Calculations on monoclinic Bi₂Zr₄O₁₁ (No. 15) with r²SCAN yield a volume per atom of 15 Å³ per atom.

Calculations on monoclinic Cs₂SiB₄O₉ (No. 5) with r²SCAN yield a rigidity modulus of 26 GPa and an elastic modulus (E) of 64 GPa.

Calculations on orthorhombic Pr₅Ge₂Te₂ (No. 64) with r2SCAN+rVV10 (remark: 4f moments left out) yield a max. atomic moment of 0.27 μB, a saturation magnetisation μ_0M_s of 0.00 T, a magnitude of the spin polarisation P at the Fermi energy of 0.00 % and an E(lowest non-FM order) − E(FM) of -10 meV per magnetic atom.

Calculations on monoclinic Lu₈Y₇FeO₁₆(O₂)₈(010) surface (No. 8) with r²SCAN yield a surface energy γ of 1.3 J m⁻².

Calculations on orthorhombic Ca₅In₂Sb₆ (No. 55) with HSE yield a calculated direct band gap of 0.65 eV and a calculated band gap in the presence of spin-orbit coupling of 0.57 eV. In experiments on it, the band gap is 0.64 eV (orthorhombic).

With r²SCAN, we obtain for alpha-Li₂O(110) surface (slab: large) a NH₃ adsorption energy with the functional used in this calculation of -0.69 eV.

Calculations on trigonal Nb₂C (No. 164) with GGA-PBEsol yield a rigidity modulus of 66 GPa and an elastic modulus (E) of 182 GPa.

With r²SCAN, we obtain for hexagonal ZrTiInN (No. 186) a calculated Eg of 0.0 eV.

Calculations on Y2Ir3Si5 (Ibam) with LDA yield a theoretical density of 9.30 g/cm3, a ΔE vs. competing phases of -40 meV/atom and a D(EF) of 0.37 per eV per atom.

With r²SCAN, we obtain for Pr3RuSi3 (C2/m) a rigidity modulus of 51 GPa and an elastic modulus (E) of 125 GPa.

With r²SCAN, we obtain for monoclinic NbAs₂(201̄) surface (No. 12) a work function φ of 5.0 eV.

Calculations on rhombohedral Hf₄N₃(101̄4) surface (No. 160) with r2SCAN+rVV10 yield a surface energy γ of 2.4 J m⁻².

With r²SCAN, we obtain for a dilute Ni dopant in orthorhombic Sc₂Co₃Ge₅ (No. 36) a Ni solution enthalpy of -0.91 eV, a solution enthalpy ΔH_sol of Ni at the solid solubility limit of -0.23 eV and a Ni solute misfit volume ΔV of 0.4 Å3.

Calculations on the (10-10) surface of wurtzite GaP (P63mc) with the study of adsorption in HSE06 (starting from r2SCAN's structures) yield a HSE06 adsorption energy of H of 0.32 eV.

Calculations on rhombohedral Nb₄Re(112̄0) surface (No. 166) with r²SCAN yield a work function φ of 4.5 eV.

With r²SCAN, we obtain for tetragonal Fe₃AlSi₂ (No. 123) a lowest antisite pair formation energy of -0.13 eV.

Calculations on U6Ni3Cu3Sb8 (C2) with r²SCAN yield a theoretical density of 10.49 g/cm3, a ΔE vs. competing phases of -5 meV/atom, an E_coh of 4.51 eV per atom and a D(EF) of 0.61 per eV per atom.

With r²SCAN, we obtain for monoclinic Mn₈Ni₉Al₁₈Bi(111) surface (No. 12) a surface energy γ of 1.3 J m⁻².

With r2SCAN, against HSE06's band edges, we obtain for a S interstitial defect in orthorhombic LuAlO₃ (No. 62) a donor ionisation energy (EC − ED) of 5.03 eV, an EA − EV of 4.24 eV and a min(ET − EV, EC − ET) for the deepest defect level of 3.51 eV.

Calculations on orthorhombic Hf₄Ir₂In₅(010) surface (No. 55) (slab: large) with RPBE yield a C adsorption energy (RPBE) of 2.683 eV, a RPBE Ead(CH₃) of 0.46 eV and a C adsorption energy minus CH₃ adsorption energy (RPBE) of 2.22 eV.

Calculations on tetragonal Sr₄Fe₃O₁₀ (No. 139) with r²SCAN yield a rigidity modulus of 87 GPa and an elastic modulus (E) of 217 GPa.

With r²SCAN, we obtain for tetragonal Cd₄BeTe₅ (No. 82) a magnetic moment per atom of 0.0 Bohr magnetons per atom.

Calculations on orthorhombic CsDyCdSe₃(130) surface (No. 63) with r2SCAN+rVV10 yield a surface energy γ of 0.4 J m⁻².

With DD-RSH-CAM, we obtain for rhombohedral MgAl₁₀O₁₆ (No. 160) a calculated Eg of 8.7 eV.